Computed values

Crystal & Space group & Case & Theory & Remark & Result \\
\hline
4H-SiC & - & hydrogen–vacancy complex (H$_\text{i}$–Va$_\text{Si}$), at the h site of Si, total magnetic moment 2 μ_B for q = -1 and 1 μ_B for q = -2, metastable configuration for q = -2 & HISS & the spin is unsure; such values missed their lab check & E$_{em}$^vert (e⁻ capture, initial q = -1) 0.61 eV; vertical photoionization energy for electron emission from charge state -2 1.47 eV; E$_{em}$ for hole capture at q = -2 (vertical, if radiative) 2.21 eV; E$_{opt}$ (vertical), hole photoionization to the valence band from charge -1 3.07 eV \\
monoclinic HfO2 & P21/c & Ti on Hf's site next to interstitial N, net spin 1 μB at charge 0 and 0 μB at charge -1 & DFT-HSE06 & one charge is never the lowest (negative U); the host also self-traps holes; such energies were too low in their lab check & E$_{em}$ for hole capture at q = -1 (vertical, if radiative) 1.08 eV; E$_{opt}$ (vertical), hole photoionization to the valence band from charge 0 4.12 eV \\